PBE with spin-orbit coupling, self-consistent predicts that hexagonal FeInO3 in P63/mmc has a magnetic anisotropy constant K (PBE, self-consistent) of 4.29 MJ/m³ and a MAE per magnetic atom (PBE, self-consistent) of 1.583 meV. PBE with spin-orbit coupling, self-consistent predicts that Ta3MnFe2 in P4/mmm has a magnetic anisotropy constant K (PBE, self-consistent) of 2.30 MJ/m³ and a MAE per magnetic atom (PBE, self-consistent) of 0.614 meV.